Simulation summary

(101)-oriented alpha-cristobalite SiO₂ with 4.9 Q3 Si-OH surface sites per nm², band of the symmetric C-H stretch of CH3 bonded to C (6 modes per cell) at the reacting site after the step O-H* + Hf(OiPr)4 → O-Hf(OiPr)3* + iPrOH, 1.6 nm² cell by rev-vdW-DF2 (remark: not checked against measurements; the product may have lower forms) → infrared intensity (per cell, field normal to the surface) 22 km/mol
reaction [Pt(OH)₄(H₂O)₂] + NO₃⁻ + H⁺ ⇌ [Pt(NO₃)(OH)₃(H₂O)₂] + H₂O in aqueous solution, ligand, in any protonation state: nitrate by ωB97M-V/SMD//B3LYP-D4 with no outer waters and a literature proton hydration energy (remark: not checked against measurements, and ωB97M-V/SMD's mean absolute error on binding constants is 9.3 log units) → log10 of the equilibrium constant at 25 °C 2.9, standard Gibbs energy of reaction at 25 °C -16.8 kJ/mol
one Hf atom on free-standing monolayer 1H-WSe2 with two neighbouring Se vacancies in the upper face by HSE06+rVV10 on r2SCAN+rVV10 geometries (remark: the same calculation in r2SCAN+rVV10 missed its lab check) → binding energy (at its deepest site, against the free atom, positive if bound) 6.91 eV, energy relative to the free atom (at the transition state for passing through) -2.20 eV, energy relative to an adatom on the pristine sheet (at its deepest site) -5.26 eV, energy relative to an adatom on the pristine sheet (at the transition state for passing through) -0.55 eV
isolated V adatom on H-terminated 4H-SiC(0001) (one H per topmost Si) by r2SCAN+rVV10 (remark: this method missed its lab check on barriers) → hopping diffusion barrier in the easiest direction 0.147 eV